Computed values

At the r2SCAN with HSE06 band edges level, Sr replacing Ag (Sr_Ag) in AgHg2AlS4 (silver mercury aluminum sulfide) in I-42m, tetragonal shows a (+1/0) CTL above the VBM of 1.56 eV and a (+1/0) CTL below the CBM of 0.01 eV.
At the HSE06 level, Cl replacing O (Cl_O) in normal spinel Mg2TiO4 (remark: further charges may be stable) shows a (+1/0) CTL above the VBM of 4.35 eV and a (+1/0) CTL below the CBM of 1.95 eV.
At the HSE06 level, a defect pair of La replacing Hf and F replacing O (La_Hf–F_O) in monoclinic HfO2 (remark: the host may rearrange around F_O–La_Hf(+2)) shows a (+2/+1) CTL above the VBM of 0.23 eV and a (+2/+1) CTL below the CBM of 5.46 eV.
At the HSE06 level, a S monovacancy (V_S) in K3Ge(OH)S3·H2O in P-1, triclinic (site 2i at 0.23 0.27 0.91) (remark: further charges may be stable) shows a (+2/0) CTL above the VBM of 1.83 eV and a (+2/0) CTL below the CBM of 2.45 eV.
At the r2SCAN with HSE06 band edges level, an O monovacancy (V_O) in ordered Hf0.75Ti0.25O2 in I-42m, tetragonal (site 8i at 0.21 0.21 0.16) shows a (+2/0) CTL above the VBM of 4.21 eV, a (+2/0) CTL below the CBM of 0.95 eV, a (0/-1) CTL above the VBM of 4.35 eV and a (0/-1) CTL below the CBM of 0.81 eV.
At the r2SCAN with HSE06 band edges level, N replacing Se (N_Se) in Mg2OSe in Pmmn, orthorhombic (remark: further charges may be stable) shows a (0/-1) CTL above the VBM of 0.84 eV and a (0/-1) CTL below the CBM of 2.73 eV.
At the r2SCAN with HSE06 band edges level, Be replacing B (Be_B) in CuBSe2 in Pna2_1, orthorhombic shows a (0/-1) CTL above the VBM of 0.07 eV and a (0/-1) CTL below the CBM of 2.54 eV.
At the HSE06 level, a Sb-on-Ti antisite (Sb_Ti) in ScTiSbO6 in P-31c, trigonal (remark: further charges may be stable) shows a (+1/0) CTL above the VBM of 3.92 eV and a (+1/0) CTL below the CBM of 0.51 eV.